Computed values

We ran BEEF-vdW on rev-vdW-DF2 geometries on an ordered monolayer of the aminosilane C16H21NSi (O-H* + R-SiMe2(NMe2) → O-SiMe2R* + HNMe2, R = biphenyl-4-yl) on α-quartz SiO2(0001) surface with a geminal silanol density of 9.7 nm⁻² (3.25 molecules/nm², 2 per cell) (remark: not checked against measurements) and found that its energy of reaction per attached molecule starting from the unfunctionalised substrate and the gas (negative if downhill) is -0.10 eV.
When an ordered monolayer of the carboxylic acid C7H6O2 (R-COOH → RCOO* + ½ H2, R = phenyl) on bare Ru(0001) (4.54 molecules per nm², 2 per cell) is calculated with rev-vdW-DF2 (remark: not checked against measurements), the energy of reaction per attached molecule starting from the unfunctionalised substrate and the gas (negative if downhill) is -1.69 eV, the area-normalized reaction energy with respect to the uncoated substrate and the vapor (negative values favorable) is -7.7 eV/nm² and the WF of the uncoated surface is 5.33 eV.
We ran BEEF-vdW on rev-vdW-DF2 geometries on an ordered monolayer of the amine C6H7N (R-NH2 → RNH2*, R = phenyl) on unmodified copper (111) (4.55 molecules/nm², 2 per cell) (remark: not checked against measurements; not every molecule is bonded to the surface) and found that its energy of reaction per attached molecule starting from the unfunctionalised substrate and the gas (negative if downhill) is -0.50 eV.
When an ordered monolayer of the carboxylic acid C19H38O2 (R-COOH → RCOO* + H*, R = octadecyl, H* on a surface anion) on clean (-111) surface of monoclinic ZrO2 (4.51 molecules/nm², 2 per cell) is calculated with BEEF-vdW on rev-vdW-DF2 geometries (remark: not checked against measurements), the energy of reaction per attached molecule starting from the unfunctionalised substrate and the gas (negative if downhill) is -2.46 eV.